- bare (110)-oriented tantalum surface, Ru atom (in C14H17Ru; bonded to 7 C, and to 3 Ta of the surface) of reacted Ru(EtCp)2 (split into C14H17Ru (on Ta) and H (on Ta)), adsorption density 0.81 nm⁻²: RPBE ΔSCF on r2SCAN+rVV10 geometries (remark: not checked against measurements; other products may be lower; less sure for a transition metal in a compound) core-level Ru 3d5/2 binding-energy shift (relative to Ru bonded to 10 C in gaseous Ru(EtCp)2, after adding the adsorbate-free surface's work function) -1.05 eV